Ti4MoC5 (space group No. 194) by DFT (r2SCAN) → crystal density 5.71 g/cm³, energy relative to competing phases 0 meV/atom, E_coh 7.09 eV/atom, electronic DOS g(EF) 0.09 per eV per atom